Simulation summary

crystal & case & functional & remark & result \\
\hline
metathesis reaction CoCl2 + Si2H6 → CoHCl + SiH3SiH2Cl in the gas phase & - & ωB97X-D3(BJ) & - & reaction entropy ΔS_r (298 K, 1 bar) 20.8 J/(mol K); ZPE contribution to the enthalpy of reaction -3.3 kJ/mol \\
the gas-phase insertion TiF4 + GeH2 → Ti(GeH2F)F3 & - & ωB97X-D3(BJ) & the bond is only partly broken in the product & reaction entropy ΔS_r (298 K, 1 bar) -137.9 J/(mol K); ZPE contribution to the enthalpy of reaction 12.4 kJ/mol \\
metathesis reaction Al(CH3)2Cl + GeH4 → AlH(CH3)Cl + GeH3CH3 in the gas phase & - & ωB97X-D3(BJ) & - & reaction entropy ΔS_r (298 K, 1 bar) 10.2 J/(mol K); ZPE contribution to the enthalpy of reaction 2.6 kJ/mol \\
abstraction Ti(CH3)Cl3(g) + CH3(g) → Ti(CH3)Cl2(g) + CH3Cl(g) & - & ωB97X-D3(BJ) & - & reaction entropy ΔS_r (298 K, 1 bar) 28.2 J/(mol K); ZPE contribution to the enthalpy of reaction 13.9 kJ/mol \\
gas-phase ligand transfer Sn(N(CH3)2)4 + Si2H6 -> SnH(N(CH3)2)3 + CH3N(CH3)SiH2SiH3 & - & ωB97X-D3(BJ) & - & reaction entropy ΔS_r (298 K, 1 bar) 41.7 J/(mol K); ZPE contribution to the enthalpy of reaction 0.7 kJ/mol \\
the gas-phase abstraction Ru(cod)(CO)3 + NH2 → Ru(cyclo[CH2CH2CHCHCH2CHCHCH])(CO)3 + NH3 & cod: 1,5-cyclooctadiene & ωB97X-D3(BJ) & - & reaction entropy ΔS_r (298 K, 1 bar) 6.8 J/(mol K); ZPE contribution to the enthalpy of reaction 3.6 kJ/mol \\
the gas-phase abstraction Ga(C2H5)3 + NH2 → Ga(C2H4)(C2H5)2 + NH3 & - & ωB97X-D3(BJ) & - & reaction entropy ΔS_r (298 K, 1 bar) -4.4 J/(mol K); ZPE contribution to the enthalpy of reaction 8.4 kJ/mol \\
the gas-phase ligand exchange TiH2F2 + AlH3 → TiH3F + AlH2F & - & ωB97X-D3(BJ) & - & reaction entropy ΔS_r (298 K, 1 bar) 8.4 J/(mol K); ZPE contribution to the enthalpy of reaction -0.3 kJ/mol \\
the gas-phase abstraction TaI5 + H → TaI4 + HI & - & ωB97X-D3(BJ) & - & reaction entropy ΔS_r (298 K, 1 bar) 50.5 J/(mol K) \\
gas-phase proton-transfer reaction HfHI3 + H2 → HfH2I2 + HI & - & ωB97X-D3(BJ) & - & reaction entropy ΔS_r (298 K, 1 bar) 37.4 J/(mol K); ZPE contribution to the enthalpy of reaction 1.4 kJ/mol \\
gas-phase protolysis Co(acac)2 + H2O2 → Co(acac)(OOH) + Hacac & Hacac: acetylacetone (enol), acac: acetylacetonate & ωB97X-D3(BJ) & - & reaction entropy ΔS_r (298 K, 1 bar) 40.0 J/(mol K); ZPE contribution to the enthalpy of reaction 0.9 kJ/mol \\
gas-phase proton-transfer reaction NiCl2 + CH3SH → Ni(CH3S)Cl + HCl & - & ωB97X-D3(BJ) & - & reaction entropy ΔS_r (298 K, 1 bar) 10.1 J/(mol K); ZPE contribution to the enthalpy of reaction -5.5 kJ/mol \\
the gas-phase protolysis Pt(OH)F5 + H2O → Pt(OH)2F4 + HF & - & ωB97X-D3(BJ) & - & reaction entropy ΔS_r (298 K, 1 bar) -19.6 J/(mol K); ZPE contribution to the enthalpy of reaction -0.2 kJ/mol \\
oxidative addition reaction RuH2(PF3)3 + SiH4 → RuH3(SiH3)(PF3)3 in the gas phase & - & ωB97X-D3(BJ) & an atom bridges the metal and another atom in the product; the path may end in a higher isomer of the product & reaction entropy ΔS_r (298 K, 1 bar) -149.2 J/(mol K); ZPE contribution to the enthalpy of reaction 8.3 kJ/mol \\
gas-phase proton-transfer reaction MoCl3I + HI → MoCl2I2 + HCl & - & ωB97X-D3(BJ) & - & reaction entropy ΔS_r (298 K, 1 bar) -2.2 J/(mol K); ZPE contribution to the enthalpy of reaction 2.2 kJ/mol \\
gas-phase ligand exchange ScCp3 + Al(CH3)3 → Sc(CH3)Cp2 + Al(CH3)2Cp & - & ωB97X-D3(BJ) & - & reaction entropy ΔS_r (298 K, 1 bar) 37.9 J/(mol K) \\
metathesis reaction TaH2Br3 + BH3 → TaH3Br2 + BH2Br in the gas phase & - & ωB97X-D3(BJ) & - & reaction entropy ΔS_r (298 K, 1 bar) 27.5 J/(mol K); ZPE contribution to the enthalpy of reaction -1.7 kJ/mol \\
metathesis reaction Ta(CH3)3Cl2 + Zn(C2H5)2 → Ta(C2H5)(CH3)3Cl + Zn(C2H5)Cl in the gas phase & - & ωB97X-D3(BJ) & - & reaction entropy ΔS_r (298 K, 1 bar) 14.7 J/(mol K); ZPE contribution to the enthalpy of reaction -0.9 kJ/mol \\
the gas-phase ligand exchange WH2Cp2 + Al(N(CH3)2)3 → WH(N(CH3)2)Cp2 + AlH(N(CH3)2)2 & - & ωB97X-D3(BJ) & - & reaction entropy ΔS_r (298 K, 1 bar) 15.6 J/(mol K); ZPE contribution to the enthalpy of reaction -3.7 kJ/mol \\
gas-phase protolysis WH2Cp2 + (CH3)2NNH2 → WH(CH3N(CH3)NH)Cp2 + H2 & - & ωB97X-D3(BJ) & - & reaction entropy ΔS_r (298 K, 1 bar) -58.3 J/(mol K); ZPE contribution to the enthalpy of reaction -21.7 kJ/mol \\
oxidative addition reaction Pt(CH3)2(CO) + HI → PtH(CH3)2I(CO) in the gas phase & - & ωB97X-D3(BJ) & a species has a lower, rearranged form & reaction entropy ΔS_r (298 K, 1 bar) -145.4 J/(mol K); ZPE contribution to the enthalpy of reaction 13.6 kJ/mol \\
gas-phase proton-transfer reaction Al(CH3)ClF + HF → AlClF2 + CH4 & - & ωB97X-D3(BJ) & - & reaction entropy ΔS_r (298 K, 1 bar) -17.8 J/(mol K); ZPE contribution to the enthalpy of reaction 6.2 kJ/mol \\
the gas-phase protolysis Pt(MeCp)(CH3)I2 + HI → Pt(MeCp)I3 + CH4 & - & ωB97X-D3(BJ) & - & reaction entropy ΔS_r (298 K, 1 bar) -11.5 J/(mol K); ZPE contribution to the enthalpy of reaction 6.4 kJ/mol \\
gas-phase metathesis of Ta(CH3)3Cl2 with SiH3N(CH3)2 to form Ta(N(CH3)2)(CH3)2Cl2 and SiH3CH3 & - & ωB97X-D3(BJ) & - & reaction entropy ΔS_r (298 K, 1 bar) -13.1 J/(mol K); ZPE contribution to the enthalpy of reaction 2.8 kJ/mol \\